Simulation summary

Calculations on WMo3 [P2/m] (-0.75% uniaxial strain along [001]) with PET-OMat-S (machine-learned potential) yield an energy relative to the unstrained cell of 0.885 meV/atom and a uniaxial stress, positive in tension of -2.415 GPa.

With MACE-MPA-0 (machine-learned potential), we obtain for LiAgSi₂ [P6̄m2] a lowest optical phonon at the zone centre (negative if imaginary) of -37.75 cm⁻¹.